r2SCAN gives the (-211) surface of Ni5Pt6 [P1] (ending in Ni5Pt6 over Ni5Pt6) a work function of 5.10 eV.
r2SCAN gives an isolated Ni solute atom in HoMn₄Al₈ [I4/mmm] (remark: it replaces Mn; 4f moments left out) a heat of solution at saturation of 0.24 eV, a change of volume of -3.7 Å³ per solute atom and a solute moment of 0.1 μB.
HSE06 gives Lu(SH)S [Cmc2₁] a calculated layer band gap of 3.24 eV.
DD-RSH-CAM gives Zr on Pr's site in CsPrS2 [R-3m] (remark: further charges may be stable; 4f levels left out) a transition level above valence band (+1/0) of 3.37 eV and a transition level below conduction band (+1/0) of 0.35 eV.